DFT results

An O atom (bonded to 4 Zr at 2.10 to 2.43 Å; 1.1 Å into the amorphous ZrO2 from the interface) in a stack of amorphous Al2O3 capped with amorphous ZrO2 was studied in r2SCAN ΔSCF on HSE06 geometries (remark: atoms' shifts narrowly missed their lab check; one small model of the interface), where its core-level O 1s binding-energy shift (relative to the mean line inside the amorphous ZrO2) equals 0.55 eV. O at the (11-23)[1-100] symmetric tilt grain boundary in hcp Ru (interstitial, 3.63 solute atoms/nm²) was studied in r2SCAN, where its shortest O-Ru distance equals 2.04 Å, its Bader charge of the O solute equals -1.01 e and its expansion normal to the boundary, relative to the clean one equals 0.25 Å. Within r2SCAN with half a core hole, an O atom (of a hydroxyl; neighbours In at 2.26 Å (which has 6 O), In at 2.28 Å (5 O), In at 2.33 Å (6 O); H at 0.980 Å; 0.98 Å from the defect) at interstitial H (charge +1; as a hydroxyl; nearest metals In at 2.7 Å, In at 2.7 Å, Ga at 2.8 Å, In at 2.8 Å and In at 2.9 Å) in amorphous ternary oxide containing indium and gallium in a mole ratio of 1 to 1 (remark: such values missed their lab check; a learned potential made the glass; includes a lasting rearrangement of the glass) is found to have a shift of the onset of the O K-edge absorption (relative to the same atom without the defect) of 2.13 eV and a shift of the centroid of the O K-edge absorption (relative to the same atom without the defect) of 1.23 eV. Within r2SCAN, an O atom (bonded to 1 Ga and 3 Zn; 3.20 Å from the defect) at an O vacancy holding two H (charge +2; as one H on metal and a hydroxyl; the missing O was bonded to 2 Ga and 1 Zn; nearest metals Ga at 1.8 Å, Zn at 1.9 Å, Ga at 2.0 Å, Ga at 3.2 Å and Ga at 3.4 Å) in amorphous phase of In-Ga-Zn-O with 1:1:4 cation stoichiometry (remark: such values missed their lab check; a learned potential made the glass) is found to have a quadrupole coupling C_Q of ¹⁷O of -2.05 MHz and a field-gradient asymmetry η of 0.14.